{"compound": "Sn at the Σ19 (116)[1-10] symmetric tilt grain boundary in bcc Mo", "system": "substitutional at a Mo site 1.6 Å from the GB plane, one solute per 0.61 nm²", "method": "r2SCAN meta-GGA", "remark": "this method missed its lab check", "energy of the segregated solute minus that of the solute on a substitutional site in bulk Mo [eV]": -1.15}
{"compound": "Re segregated to the coincidence interface between Mo(110) and TiN(001)", "system": "areal solute density 1/0.84 nm⁻², commensurate 12:10 surface cells, θ = 26.2°, ε(TiN) = -1.9%, -4.1%", "method": "r2SCAN meta-GGA", "remark": "not checked against measurements; an idealized interface, with no sites tried inside the TiN", "solute binding energy at the most stable site relative to a substitutional site in bulk Mo, negative if bound [eV]": -0.25}